Calculated properties

Cu2AlTeSe2 (Cmc21, no. 36) / DFT-r2SCAN / 400–700 nm absorption cross section per volume of a sphere in water in the small-particle limit 2.3 μm²/μm³ / 700–1350 nm absorption cross section per volume of a sphere in water in the small-particle limit 18 μm²/μm³
AgAu6Sn2 (C2/m, no. 12) / DFT-r2SCAN / 400–700 nm absorption cross section per volume of a sphere in water in the small-particle limit 17 μm²/μm³ / 700–1350 nm absorption cross section per volume of a sphere in water in the small-particle limit 3.0 μm²/μm³
CaPt3Si (I4mm, no. 107) / DFT-r2SCAN / 400–700 nm absorption cross section per volume of a sphere in water in the small-particle limit 16 μm²/μm³ / 700–1350 nm absorption cross section per volume of a sphere in water in the small-particle limit 3.3 μm²/μm³
MgBi2 (P4/nmm, no. 129) / r2SCAN+rVV10 / 400–700 nm absorption cross section per volume of a sphere in water in the small-particle limit 12 μm²/μm³ / 700–1350 nm absorption cross section per volume of a sphere in water in the small-particle limit 2.0 μm²/μm³
NbPtSe4 (Cm) / r2SCAN+rVV10 / 400–700 nm absorption cross section per volume of a sphere in water in the small-particle limit 10 μm²/μm³ / 700–1350 nm absorption cross section per volume of a sphere in water in the small-particle limit 5.6 μm²/μm³
ScRh2Ge (P4/mmm) / DFT-r2SCAN / 400–700 nm absorption cross section per volume of a sphere in water in the small-particle limit 12 μm²/μm³ / 700–1350 nm absorption cross section per volume of a sphere in water in the small-particle limit 5.6 μm²/μm³
Sr2Cu9Al (Cmmm, no. 65) / DFT-r2SCAN / 400–700 nm absorption cross section per volume of a sphere in water in the small-particle limit 30 μm²/μm³ / 700–1350 nm absorption cross section per volume of a sphere in water in the small-particle limit 3.3 μm²/μm³
Sr2Rh2Ge (C2/c, no. 15) / DFT-r2SCAN / 400–700 nm absorption cross section per volume of a sphere in water in the small-particle limit 20 μm²/μm³ / 700–1350 nm absorption cross section per volume of a sphere in water in the small-particle limit 5.0 μm²/μm³
Y4MgAg3 (Pmmm) / DFT-r2SCAN / 400–700 nm absorption cross section per volume of a sphere in water in the small-particle limit 28 μm²/μm³ / 700–1350 nm absorption cross section per volume of a sphere in water in the small-particle limit 8.2 μm²/μm³
Zr3NiIrAuAl3 (P-6, no. 174) / DFT-r2SCAN / 400–700 nm absorption cross section per volume of a sphere in water in the small-particle limit 13 μm²/μm³ / 700–1350 nm absorption cross section per volume of a sphere in water in the small-particle limit 3.7 μm²/μm³
La3Pd2Sn4 (C2/m, no. 12) / DFT-r2SCAN / 400–700 nm absorption cross section per volume of a sphere in water in the small-particle limit 15 μm²/μm³ / 700–1350 nm absorption cross section per volume of a sphere in water in the small-particle limit 6.1 μm²/μm³
Sc5Rh6Cu (Immm) / DFT-r2SCAN / 400–700 nm absorption cross section per volume of a sphere in water in the small-particle limit 18 μm²/μm³ / 700–1350 nm absorption cross section per volume of a sphere in water in the small-particle limit 4.8 μm²/μm³
Zr3Rh (P4/mmm, no. 123) / DFT-r2SCAN / 400–700 nm absorption cross section per volume of a sphere in water in the small-particle limit 16 μm²/μm³ / 700–1350 nm absorption cross section per volume of a sphere in water in the small-particle limit 4.1 μm²/μm³
BaRh3 (R-3m, no. 166) / DFT-r2SCAN / 400–700 nm absorption cross section per volume of a sphere in water in the small-particle limit 16 μm²/μm³ / 700–1350 nm absorption cross section per volume of a sphere in water in the small-particle limit 4.0 μm²/μm³
Sr2Al3Si4 (Cmce, no. 64) / DFT-r2SCAN / 400–700 nm absorption cross section per volume of a sphere in water in the small-particle limit 11 μm²/μm³ / 700–1350 nm absorption cross section per volume of a sphere in water in the small-particle limit 3.6 μm²/μm³
MgTiCo2 (P4/mmm, no. 123) / DFT-r2SCAN / 400–700 nm absorption cross section per volume of a sphere in water in the small-particle limit 12 μm²/μm³ / 700–1350 nm absorption cross section per volume of a sphere in water in the small-particle limit 3.6 μm²/μm³
La2ScRh4Si3 (P-4m2, no. 115) / DFT-r2SCAN / 400–700 nm absorption cross section per volume of a sphere in water in the small-particle limit 13 μm²/μm³ / 700–1350 nm absorption cross section per volume of a sphere in water in the small-particle limit 6.8 μm²/μm³
Ta5Ga2Sn (Fmmm, no. 69) / DFT-r2SCAN / 400–700 nm absorption cross section per volume of a sphere in water in the small-particle limit 12 μm²/μm³ / 700–1350 nm absorption cross section per volume of a sphere in water in the small-particle limit 4.8 μm²/μm³
HfCuGa5 (P4/mmm, no. 123) / DFT-r2SCAN / 400–700 nm absorption cross section per volume of a sphere in water in the small-particle limit 11 μm²/μm³ / 700–1350 nm absorption cross section per volume of a sphere in water in the small-particle limit 3.2 μm²/μm³
LaAgInGa2 (I-4m2) / DFT-r2SCAN / 400–700 nm absorption cross section per volume of a sphere in water in the small-particle limit 13 μm²/μm³ / 700–1350 nm absorption cross section per volume of a sphere in water in the small-particle limit 5.2 μm²/μm³
Hf4PtN2 (Cmcm) / DFT-r2SCAN / 400–700 nm absorption cross section per volume of a sphere in water in the small-particle limit 19 μm²/μm³ / 700–1350 nm absorption cross section per volume of a sphere in water in the small-particle limit 5.2 μm²/μm³
Pt2Cu3 (C2/m, no. 12) / DFT-r2SCAN / 400–700 nm absorption cross section per volume of a sphere in water in the small-particle limit 16 μm²/μm³ / 700–1350 nm absorption cross section per volume of a sphere in water in the small-particle limit 4.0 μm²/μm³
Ba2Pd6SbAs (R-3m, no. 166) / DFT-r2SCAN / 400–700 nm absorption cross section per volume of a sphere in water in the small-particle limit 21 μm²/μm³ / 700–1350 nm absorption cross section per volume of a sphere in water in the small-particle limit 7.3 μm²/μm³
TiPd9In2 (P4/mmm) / DFT-r2SCAN / 400–700 nm absorption cross section per volume of a sphere in water in the small-particle limit 12 μm²/μm³ / 700–1350 nm absorption cross section per volume of a sphere in water in the small-particle limit 3.2 μm²/μm³